First-principles data

Task: estimate the r²SCAN result for monoclinic Cu2MgSe3SiTe [Cm, no. 8].
Answer: formation energy from the elements -0.56 eV/atom

Task: estimate the r²SCAN result for tetragonal Al6MoZr [P4/mmm, no. 123].
Answer: formation energy from the elements -0.41 eV/atom

Task: estimate the r²SCAN result for OsAl3 [P42/mnm].
Answer: formation energy from the elements -0.46 eV/atom

Q: What does r²SCAN give for rhombohedral F16Mn7 [R-3, no. 148]?
A: The formation energy from the elements is -2.85 eV/atom.

Q: What does r²SCAN give for orthorhombic Ba4In6O13 [Iba2, no. 45]?
A: The formation energy from the elements is -2.20 eV/atom.

Q: What does HSE give for Ga2Al4O9 [P-3c1]?
A: The formation energy from the elements is -2.74 eV/atom.

Q: What does r2SCAN+rVV10 give for hexagonal CoSnTh [P-62m, no. 189]?
A: The formation energy from the elements is -0.46 eV/atom.

Task: estimate the r²SCAN result for Fe2Co3Ge [P-3m1].
Answer: formation energy from the elements -0.20 eV/atom